BEEF-vdW run on orthorhombic Al3Pt5 (Pbam) finished: average DOS within approximately ±0.4 eV of the Fermi level = 0.305 states/eV per atom
HSE06 run on rhombohedral CsIBr6 (R-3) finished: formation energy from the elements = -0.50 eV per atom